Calculated properties

* HfZrO4 in Pc, Mg on Hf's site next to W on Hf's site, polar orthorhombic phase, Hf and Zr in alternate (001) planes, charge -1, spin 1/2, about C1 symmetry: PBEsol on HSE06 geometries net unpaired spin on all hafnium atoms combined 0.01 electrons, net unpaired spin on all magnesium atoms combined 0.00 electrons, net unpaired spin on all oxygen atoms combined 0.25 electrons, net unpaired spin on all tungsten atoms combined 0.68 electrons, net unpaired spin on all zirconium atoms combined 0.07 electrons
* monoclinic HfO2 in P21/c, interstitial Ir, charge +2, spin 1/2, about Ci symmetry: PBEsol on HSE06 geometries net unpaired spin on all hafnium atoms combined 0.01 electrons, net unpaired spin on all iridium atoms combined 0.69 electrons, net unpaired spin on all oxygen atoms combined 0.30 electrons
* alpha-quartz O₂Si, Hf_Si–Sn_Si center, q = +1, S = 1/2, approximately C1 symmetry: r2SCAN on HSE06 geometries net unpaired spin on all hafnium atoms combined -0.01 electrons, net unpaired spin on all oxygen atoms combined 1.02 electrons, net unpaired spin on all silicon atoms combined 0.00 electrons, net unpaired spin on all tin atoms combined -0.01 electrons